## Hg2PI2 [P-1, #2]
r²SCAN+D3(BJ) results
lowest optical phonon frequency at Γ (imaginary shown as negative): 27.93 cm-1

## MgLa2SnO6 [R-3, #148], +2.4% [0001] uniaxial strain
GGA-PBEsol results
lowest optical phonon frequency at Γ (imaginary shown as negative): -66.93 cm-1
average ε∞: 4.665
directionally averaged long-wavelength refractive index: 2.160
birefringence (ne − no): -0.074

## Al4P3As [I-42m], +2.4% uniaxial strain along [001]
r²SCAN results
lowest optical phonon frequency at Γ (imaginary shown as negative): 137.6 cm-1
mean phonon thermal conductivity κph at a temperature of 300 K: 50.06 W/m-K
basal-plane (⊥ c) lattice thermal conductivity at T = 300 K: 50.83 W/m-K
κL,c(300 K): 48.52 W/m-K
lattice thermal conductivity (κxx + κyy + κzz)/3 at 300 K with one isotope per element: 50.06 W/m-K

## ordered Cd0.2Zn0.8S [R3m, #160]
GGA-PBEsol results
lowest optical phonon frequency at Γ (imaginary shown as negative): 38.36 cm-1
average ε∞: 6.160
directionally averaged long-wavelength refractive index: 2.482
birefringence (ne − no): 0.032
experiment: Cd0.2Zn0.8S (alloy): electronic permittivity = 5.1 (infrared reflection)

## Al6Si5 [R-3c], on the lattice of Al6Ge5
r²SCAN results
lowest optical phonon frequency at Γ (imaginary shown as negative): 77.44 cm-1

## Ag2CdSiSSe3 [Cm, #8]
r²SCAN results
lowest optical phonon frequency at Γ (imaginary shown as negative): 29.58 cm-1

## HfTa2Ge2Si4 [C222, #21]
GGA-PBEsol results
lowest optical phonon frequency at Γ (imaginary shown as negative): 86.00 cm-1
electron-phonon coupling constant λ: 0.246
electron MFP at 300 K: 16.30 nm

## AsOF [P-1, #2]
HSE06+D3 results
lowest optical phonon frequency at Γ (imaginary shown as negative): 84.73 cm-1

## ordered Ti3In0.5Ga0.5 [P-6m2, #187]
r²SCAN results
lowest optical phonon frequency at Γ (imaginary shown as negative): 114.5 cm-1

## Ag3Sb [Pmmn], +1.5% biaxial strain in the (010) plane
r²SCAN results
lowest optical phonon frequency at Γ (imaginary shown as negative): 44.55 cm-1

## SbAlPAs [P-4m2, #115]
r²SCAN results
lowest optical phonon frequency at Γ (imaginary shown as negative): -93.92 cm-1

## BaAg2Ga [R-3m, #166]
HSE results
lowest optical phonon frequency at Γ (imaginary shown as negative): 34.61 cm-1